{"formula": "amorphous InGaZnO4 (cooled at 3 K/ps)", "case": "O atom (bonded to 2 Ga and 1 Zn; 3.44 Å from the defect) at interstitial H (charge +1; as a hydroxyl; nearest metals Zn at 2.3 Å, In at 2.7 Å, In at 2.7 Å, In at 2.8 Å and Zn at 3.0 Å)", "xc": "HSE06 on r2SCAN geometries", "remark": "such values missed their lab check; a learned potential made the glass", "C_Q(¹⁷O) [MHz]": 5.15}
{"formula": "clean Ru(0001) surface", "case": "reaction [C2H5O]* + HfI4 → I* + [C2H5O]HfI3 at a full inhibitor layer of ethanol (bound by EtOH → C2H5O* + ½ H2; 5.7 per nm²), cell footprint 1.57 nm²", "xc": "r2SCAN+rVV10", "remark": "not checked against measurements; a lower path may exist; from a constrained structure, not a true saddle; the top may be a constrained point on the way into the layer", "E_TS − E(separated reactants) [eV]": 0.44}
{"formula": "Ba5Al5Pb", "sg": "P-6m2", "case": "r2SCAN structure", "xc": "LAK + Boltzmann transport with a constant mean free path", "remark": "not checked against measurements", "Δρ_⊥/ρ_0 (orbital, averaged over three axes, Bλ = 100 T·nm) [%]": 1.0, "Δρ_⊥/ρ_0 (orbital, averaged over three axes, Bλ = 1000 T·nm) [%]": 28, "relative resistivity change from orbital motion in a longitudinal magnetic field, averaged over three axes at Bℓ = 100 T nm [%]": 0.18, "relative resistivity change from orbital motion in a longitudinal magnetic field, averaged over three axes at Bℓ = 1000 T nm [%]": 3.1}
{"formula": "methyl-functionalized amorphous SiO2 (model of SiOCH) with 2.8 Si-CH3/nm² and 1.4 OH/nm²", "case": "reaction O-H* + Ru(EtCp)2 → O-Ru(EtCp)* + EtCpH (Ru(EtCp)2 = bis(ethylcyclopentadienyl)ruthenium) at a full inhibitor layer of butyltrihydroxysilane (bound by Si(nBu)(OH)3 → SiC4H11O3* + H*; 2.8 per nm²), cell footprint 1.45 nm²", "xc": "ωB97M-V//r2SCAN+rVV10", "remark": "not checked against measurements; a higher saddle may lie on the way; a lower path may exist; one patch of a glass that a learned potential made; the slab may have a lower form", "E_TS − E(separated reactants) [eV]": 3.10, "activation barrier from the adsorbed state [eV]": 4.01, "inhibitor-induced shift in transition-state energy (inhibited minus uninhibited surface, each at its best site) [eV]": 1.66}
{"formula": "single Pb atom on freestanding monolayer h-BN with a tetravacancy (one B and its three nearest neighbours missing)", "case": "relaxed adsorbed position, 68 atoms per periodic cell of the sheet", "xc": "r2SCAN+rVV10", "highest occupied molecular orbital (HOMO) energy with respect to the vacuum on the atom's side of the sheet [eV]": -3.74, "E_LUMO − E_vac (atom side) [eV]": -2.71}
{"formula": "dissociative electron ionisation of an isolated GeH(NH2)3 molecule into Ge(NH2)3⁺, atomic hydrogen and 2 outgoing electrons", "xc": "B2GP-PLYP-D3(BJ)//ωB97X-D3(BJ)", "remark": "not checked against measurements", "E_th (thermochemical, 0 K) [eV]": 9.39}
{"formula": "orthorhombic NiSi", "sg": "Pnma", "case": "Fe on the Si site", "xc": "optB86b-vdW on r2SCAN geometries", "remark": "not checked against measurements", "heat of solution of iron (references: bulk Fe and bulk Si) [eV]": 1.74}
{"formula": "the Σ19 (532)[-111] symmetric tilt grain boundary in bcc Ta", "xc": "RPBE", "remark": "not checked against measurements; may depend on the cell's size", "work of separation into two free surfaces [J/m2]": 4.03}
{"formula": "tetragonal MoSi2", "sg": "I4/mmm", "case": "Sb replacing Si at a stacking fault with (110) fault plane, 1/4[1-11] translation across the fault plane", "xc": "RPBE on r2SCAN geometries", "remark": "not checked against measurements", "ΔE_seg (site adjacent to the fault plane, nearest position, negative = segregation favored) [eV]": 0.315, "minimum segregation energy among sites near the fault, negative if attractive [eV]": 0.033}
{"formula": "interstitial C at the coincidence interface of Pnma NiSi(010) with two sheets of graphene", "case": "a single solute atom per 1.13 nm², 4:21 in-plane cell ratio, misoriented by 12.6°, graphene strained 2.4%/1%", "xc": "r2SCAN+rVV10", "remark": "not checked against measurements; an idealized interface, with no sites tried inside the graphene", "free-surface segregation energy from an interstitial site in bulk NiSi (negative if bound) (solute on the graphene fracture surface) [eV]": 3.29}
{"formula": "decomposition of adsorbed SiCl3I to adsorbed SiCl3 and adsorbed I on silicon-terminated HfSi(210) (indexed with b < c < a)", "xc": "RPBE//rev-vdW-DF2", "remark": "an adsorbate has partly split; the barrier may be too low, as DFT didn't follow the whole path; it probably has a faster way to split", "activation barrier relative to the adsorbed reactant [eV]": 0.14}
{"formula": "beta-Ga2O3", "sg": "C2/m", "case": "Mg on Ga's site next to interstitial H, charge 0, on the Ga site with 6 O at 1.94 to 2.07 Å, atom: O with 2 Ga at 1.80 to 1.91 Å and 1 Mg at 2.00 Å, 2.0 Å from the defect", "xc": "r2SCAN", "net Bader charge on O in the ground state [e]": -1.35, "shift in the QTAIM atomic charge of O from its value in the defect-free crystal [e]": -0.05}
{"formula": "interstitial H in amorphous In-Ga-Sn-Zn oxide (In:Ga:Sn:Zn = 2:1:1:2)", "case": "charge state q = -1, hydroxyl with r(O–In) = 2.19, 2.24 Å, r(O–Sn) = 2.50 Å and r(H···O) = 2.29 Å to the next O", "xc": "r2SCAN", "remark": "a learned potential made the glass; this method's wavenumbers just missed their lab check", "harmonic ν(O-H) [cm-1]": 3682, "O–H bond distance [angstrom]": 0.969, "Q_B(H) [e]": 0.58}
{"formula": "otherwise H-covered Si0.5Ge0.5(001)-2×1", "case": "band of the Si-Si stretch of SiH3 bonded to Si (mixed with the motion of the slab's own bonds; 2 modes per cell) at the reacting site after the step Si2H6(g) → SiH3* + SiH3* (at the two atoms of one dimer (bare Si and bare Si)), 2.5 nm² cell", "xc": "PBEsol", "remark": "the product may have lower forms", "intensity-weighted average harmonic wavenumber [cm-1]": 451}
{"formula": "O2 adsorbed on the Ir(111) surface with 1.9 preadsorbed EtCp ligands per nm²", "case": "1.61 nm² of surface per periodic cell", "xc": "optB88-vdW//rev-vdW-DF2", "remark": "the same calculation in rev-vdW-DF2 missed its lab check on clean surfaces; the clean surface's cell may differ in width", "change in E_ads with respect to the pristine surface (positive = less strongly bound) [eV]": -0.12}
{"formula": "amorphous In-Ga-Zn oxide (In:Ga:Zn = 4:1:1)", "case": "Zn atom (bonded to 4 O; 2.51 Å from the defect) at interstitial H (charge +1; as a hydroxyl; nearest metals Zn at 2.5 Å, In at 2.6 Å, Ga at 2.6 Å, In at 2.7 Å and In at 3.0 Å)", "xc": "r2SCAN", "remark": "not checked against measurements; a learned potential made the glass; without the cell's charged background, about 0.2 eV higher per unit of positive charge; with the core hole its sign may differ", "Zn 1s binding energy shift in the initial-state approximation, relative to the Zn mean in the pristine film [eV]": 0.14, "Zn 1s binding energy shift without final-state effects, relative to the same atom in the absence of the defect [eV]": -0.04}
{"formula": "clean Si(001)-(2×1) surface", "case": "band of the umbrella of CH3 bonded to Si (one mode per cell) at the reacting site after the step SiH3CH3(g) → SiH2CH3* + H* (at neighbouring atoms of two dimers in one row (bare Si and bare Ge)), cell covering 2.4 square nanometres", "xc": "rev-vdW-DF2", "remark": "the product may have lower forms", "ν̃_harm [cm-1]": 1230}
{"formula": "gas-phase reaction e + GeH2(NH2) → GeH(NH2) + H⁺ + 2e", "xc": "PBE0-D3(BJ)//ωB97X-D3(BJ)", "remark": "not checked against measurements", "E_th (thermochemical, 0 K) [eV]": 15.36}
{"formula": "oxygen vacancy (V_O) in the vicinity of the Si4O5N2/Si(001) interface", "case": "0.8 Å into the amorphous Si4O5N2 from interface 1, total charge 0, reaction: among the atoms of Si-Si + H2, a step that breaks H-H and forms Si-H and Si-H", "xc": "r2SCAN + harmonic transition-state theory", "remark": "one path at one site in one model; a more direct path may be much lower; only H's modes are counted; no tunnelling; not checked against measurements", "H/D KIE for the forward step at 125 °C": 2.3, "H/D KIE for the forward step at 400 °C": 2.1, "H/D KIE for the reverse step at 125 °C": 2.6, "H/D KIE for the reverse step at 400 °C": 1.9}
{"formula": "B- and P-doped silica glass with B:P:Si = 3:2:14 (simulated as Si28B6P4O75)", "case": "reaction B-O + HCl → B-Cl + H-O of one molecule with one B-O bond, single site chosen for a low-energy product: bond length 1.35 Å, B under attack bound to 3 O, departing O bound to 1 B and 1 Si with a bond angle of 134°", "xc": "transition-state theory on r2SCAN+rVV10", "remark": "not checked against measurements; the glass is a bond-switching model; the attacked bond doesn't fully break; no tunnelling or back reaction", "log10 of the pre-exponential factor in s⁻¹ at 25 °C, including the zero-point contribution": 12.3, "log10 of the rate constant in s⁻¹ from the pre-reaction complex at 400 °C": 6.5, "log10 of the reaction rate per bond in s⁻¹ at 400 °C, in equilibrium with the gas at 1 bar": -0.8, "log10 of the pre-exponential factor in s⁻¹ at 400 °C, including the zero-point contribution": 12.5, "log10 of the rate constant in s⁻¹ from the pre-reaction complex at 900 °C": 9.1, "log10 of the reaction rate per bond in s⁻¹ at 900 °C, in equilibrium with the gas at 1 bar": 1.9}
{"formula": "aqueous-phase conversion of [Fe(H2O)6]³⁺ to [Fe(C4H5O4)(OH)(H2O)4]⁺ by uptake of C4H4O4²⁻ and loss of H2O", "case": "ligand, in any protonation state: succinate", "xc": "ωB97M-V/SMD//B3LYP-D4 with 12 explicit outer waters", "remark": "this method missed its lab check; the method's mean absolute error on like measurements is 1.8 log units", "lg K for complex formation at 25 °C": 5.4, "standard reaction Gibbs energy at 25 °C [kJ/mol]": -31.1}
{"formula": "solid Ru(C5H6ClO2)3 (C5H6ClO2 has SMILES CC(=O)C(Cl)=C(C)[O-])", "case": "molecular crystal, C2/c symmetry, primitive-cell Z = 2, hypothetical structure with the Fe analogue as template", "xc": "rev-vdW-DF2", "mean r(Ru–O) [angstrom]": 2.001, "closest intermolecular Cl···H contact [angstrom]": 2.68, "closest approach of hydrogen atoms in different molecules [angstrom]": 2.24, "closest intermolecular C···H contact [angstrom]": 2.84, "closest intermolecular Ru···C contact [angstrom]": 4.13}
{"formula": "polar orthorhombic ZrO2 (space group 29) with cation-site Yb at 6.25% and compensating O vacancies on 1.56% of the O sublattice", "case": "zero external stress, random alloy modelled by one Zr30Yb2O63 SQS", "xc": "r2SCAN+rVV10", "average QTAIM atomic charge of Yb [e]": 2.20, "average QTAIM atomic charge of Zr [e]": 2.69, "average QTAIM atomic charge of O [e]": -1.35}
{"formula": "dissociation of adsorbed CH2C(O)CHNCH into adsorbed CH2C(O)CHNC and H on Cu(111)", "xc": "harmonic transition-state theory on r2SCAN+rVV10//rev-vdW-DF2", "remark": "the same calculation in rev-vdW-DF2 missed its lab check on barriers", "log10 k_f(200 °C) in s⁻¹": 5.6, "log10 k_f(300 °C) in s⁻¹": 6.9, "log10 k_f(400 °C) in s⁻¹": 7.8, "log10 of the reverse rate constant in s⁻¹ at 300 °C, per site at unit coverages": 5.3}